| formula | case | theory | remark | result |
|---|---|---|---|---|
| α-cristobalite SiO2(101) surface with a single-silanol density of 4.9 nm⁻² | reaction O-Co(iPr-amd)* + HCOOH → O-Co(O2CH)* + HiPr-amd (co-reactant's ligand exchange; following O-H* + Co(iPr-amd)2 → O-Co(iPr-amd)* + HiPr-amd; the grafted Co is bonded to one O and one OH of the surface; iPr-amd = N,N'-diisopropylacetamidinato), 1.63 nm² cell | HSE06-D3(BJ)//r2SCAN+rVV10 | r2SCAN+rVV10 missed its lab check on barriers; a lower path may exist; the reference surface isn't in its lowest form; the reference surface relaxed to a lower form | activation barrier from the adsorbed state 0.17 eV; TS energy vs. separated reactants -0.54 eV; reverse activation energy from the adsorbed products 0.82 eV; overall activation energy, largest rise from any state to a later one, with desorption included 1.65 eV |
| Ge(100)-(2×1) surface with one OH and one H per dimer (all OH on the same side of the dimer row) | etch step (*Ge)2(*GeH)Ge(OH) + HCl(g) → (*Ge)2(*GeH)GeCl + H2O(g) (HCl replacing OH), at the Ge that starts bonded to O at 1.80, Ge at 2.44, Ge at 2.45 and Ge at 2.52 Å, whose 1.80 Å bond breaks, 1.28 nm² cell | rev-vdW-DF2//r2SCAN+rVV10 | r2SCAN+rVV10 missed its lab check on barriers; a higher saddle may lie on the way; a proton is already shared or passed in the adsorbed state; the saddle covers only a later part of the step | energy barrier from the adsorbed reactants to the transition state 0.13 eV |